{"compound": "Ce4Cu3In2Pt", "space_group": "Amm2, orthorhombic", "method": "HSE12s", "remark": "doubtful: it includes the strain energy of another functional's geometry", "mixing energy relative to Ce2Pt2In and Ce2Cu2In in the P4/mbm structure [meV/atom]": -21.25}
{"compound": "Cu3Ga2Y", "space_group": "P63/mmc, hexagonal", "system": "neutral V(Cu) center (7-fold site), 36-atom cell, from the pure elements", "method": "PET-MAD-S 1.6 (machine-learned potential)", "formation energy [eV]": 0.69}
{"compound": "Ni3Se4Te2", "space_group": "C2/m, monoclinic", "system": "(110) surface plane, 7.2 Å film", "method": "r2SCAN meta-GGA", "mean nearest-neighbor separation [Å]": 2.345, "separation of the film's two opposite outermost atomic planes [Å]": 6.478, "smallest interatomic separation [Å]": 2.235}
{"compound": "ordered Cd0.5Zn0.5Te", "space_group": "Pmc21, orthorhombic", "system": "(110) surface plane, 11.5 Å film", "method": "HSE06 hybrid DFT", "mean nearest-neighbor separation [Å]": 2.662, "separation of the film's two opposite outermost atomic planes [Å]": 9.500, "smallest interatomic separation [Å]": 2.540}
{"compound": "CrMoN4Nb2", "space_group": "Pm, monoclinic", "method": "DFT (PBEsol)", "density of states within about 0.4 eV of the Fermi energy [states/eV per atom]": 0.370, "maximum site-projected spin moment [Bohr magnetons]": 1.723}
{"compound": "AlIrTaTc", "space_group": "F-43m, cubic", "method": "DFT (PBEsol)", "density of states within about 0.4 eV of the Fermi energy [states/eV per atom]": 0.087}
{"compound": "FeGeSc", "space_group": "P4/nmm, tetragonal", "method": "r2SCAN meta-GGA", "a-axis lattice constant [Å]": 3.808, "c-axis length [Å]": 6.875}
{"compound": "PdRh2", "space_group": "I4/mmm, tetragonal", "system": "Ni(Rh) center, 1 in 18", "method": "HSE06 hybrid DFT", "remark": "doubtful: the cells may be in different spin or electronic states, so their differences needn't come from the stated change", "density of states within about 0.4 eV of the Fermi energy [states/eV per atom]": 0.562}